w-AlN, Au_Al center, spin-polarized, total moment 1 μB at charge state -1 and 0 μB at charge state -2 by r2SCAN (remark: such values missed their lab check) => emission width at 0 K (electron capture at charge -1) 0.42 eV
amorphous Al2O3 bearing 7.2 fluorine atoms per square nanometer, O atom (bonded to C) of intact adsorbed CO2, areal coverage of 0.90 per square nanometer by HSE06 ΔSCF on r²SCAN+rVV10 geometries (remark: its lab check passed, but had no case like this; one small patch, and a learned potential made the glass; the surface is metastable, as it has a lower form; less sure, as electrons probably drifted into a level that the hole pulls down) => core-level O 1s binding energy (from the vacuum level of the adsorbate-free surface, calibrated to one measured line) 542.43 eV, core-level O 1s binding-energy shift (relative to the substrate's own line) 4.71 eV
Ge4Se3S [P-1], Sc_Ge center, ordered alloy, Wyckoff 2i, site coordination 1 S + 2 Se, d_avg = 2.53 Å by HSE06 (remark: a further charge may be stable; this method missed its lab check) => highest stable charge 1 e, lowest stable charge 0.00 e
TiSi2 [Fddd], free-standing (111) nanofilm (thickness 0.87 nm), shortest axis a, longest axis c, slab of 14 atomic planes terminated by Si on both sides, cut 0.28 Å above the next Si plane, top face carrying an ordered N layer at 4.4 atoms nm⁻² by r2SCAN => height of N above the film's highest atom -0.12 Å, shortest distance from adsorbed N to Si 1.72 Å, shortest distance from adsorbed N to Ti 2.01 Å
the fourth transition state in the aqueous cleavage of the Si-H bond of SiH(NH2)2-H (a cluster model of hydrogen-rich nitride or polysilazane) by F⁻, 3 further explicit waters, etchant at 1 mol/L, associative path; at this point: Si-N breaks and H transfer by ωB97M-V/SMD//B3LYP-D4 => intrinsic atomic orbital charge on the central Si 1.59 e, intrinsic atomic orbital charge on the leaving H -0.48 e
beta-Ga2O3 [C2/m], Mg_Ga–Al_Ga pair, charge +1, spin 1, on the Ga site with 6 O at a mean 2.00 Å and the Ga site with 6 O at a mean 2.00 Å, about C1 symmetry, nucleus: Al with 6 O at 1.88 to 2.00 Å, part of the defect, 4.9 Å from the atom with the most spin by PBEsol on HSE06 geometries => quadrupole coupling eQVzz/h of ²⁷Al 3.08 MHz, net spin on the atom (in its Voronoi cell) -0.005 electrons
one Mn atom on free-standing graphene with a single C vacancy, at 2% biaxial tension by rev-vdW-DF2 on r²SCAN+rVV10 geometries (remark: the same calculation in r2SCAN+rVV10 missed its lab check) => energy relative to an adatom on the pristine sheet (at its deepest site) -6.47 eV, energy relative to an adatom on the pristine sheet (at the transition state for passing through) -4.37 eV
HfZrO4 [Pc], La_Zr–La_Hf pair, polar orthorhombic phase, Hf and Zr in alternate (001) planes, charge -1, spin 1/2, about C1 symmetry, nucleus: La with 8 O at 2.22 to 3.00 Å, part of the defect, 6.36 Å from the atom with the most spin by DD-PBE0 on HSE06 geometries (remark: this charge is never the stable one; the defect's images may have set the spin's place; the isotropic part lacks core polarization) => isotropic ¹³⁹La hyperfine coupling a -0.55 MHz, axial ¹³⁹La hyperfine coupling b (A∥ = a + 2b) 0.10 MHz
Ga-terminated GaAs(001)/Al2O3 heterostructure, Ga atom (bonded to 1 O at 1.86 Å, 1 Cl at 2.22 Å and 2 As at 2.41 to 2.42 Å; bonded to the added Cl; 0.8 Å into the GaAs from the interface) at a Ga dangling bond (backed by two As and one O) with added Cl (charge 0; 0.2 Å into the GaAs from the interface) in a stack by HSE06 ΔSCF (remark: atoms' shifts narrowly missed their lab check; one small model of the interface) => core-level Ga 2p binding-energy shift (relative to the same atom without the defect) 0.48 eV
the reaction Al(N(CH3)2)2(dmap)* → Al(N(CH3)2)2* + dmap* on Al-terminated Ni2Al3(10-11), dmap: 1-dimethylamino-2-propoxide by r²SCAN+rVV10//rev-vdW-DF2 (remark: the same calculation in rev-vdW-DF2 missed its lab check; the barrier may be too low, as DFT didn't follow the whole path) => activation barrier from the adsorbed reactant 0.65 eV, energy of the transition state relative to the gas-phase reactant -2.54 eV
second intermediate in In–As bond cleavage of In(OH)2(H2O)-AsH2 (InAs cluster model) by HF in water, 4 further explicit waters, etchant at 1 mol/L, a path on which the metal first binds the new group; at this point: with the bond whole and a new group other than water on the metal by B3LYP-D4/C-PCM => In-As distance (bond to the leaving group) 2.804 Å, In-F distance (new bond) 2.086 Å, angle between the new bond and the bond to the leaving group 176 degrees
complexation reaction [Hf(C6H4O2)(OH)2(H2O)2] + C6H6O2 ⇌ [Hf(C6H4O2)2(H2O)3] + H2O in aqueous medium, ligand, in any protonation state: catecholate by r²SCAN-D4/SMD//B3LYP-D4 with no outer waters (remark: not checked against measurements, and ωB97M-V/SMD's mean absolute error on binding constants is 9.3 log units) => log10 of the equilibrium constant at 25 °C 3.1